Simulation summary

α-In2Se3-like monolayer Ga2Se3, at +4% biaxial strain, uniform polarization reversal at fixed lattice, starting with the fourfold metal below and sixfold above, s is the path length over all atoms by r²SCAN+rVV10 (remark: not checked against measurements) -> energy relative to the start at s = 0.29 Å 3.6 meV per 5-atom cell, energy relative to the start at s = 0.58 Å 10.5 meV per 5-atom cell, energy relative to the start at s = 0.78 Å 12.5 meV per 5-atom cell, energy relative to the start at s = 1.12 Å 5.8 meV per 5-atom cell, energy relative to the start at s = 1.45 Å -11.5 meV per 5-atom cell, energy relative to the start at s = 1.79 Å -30.5 meV per 5-atom cell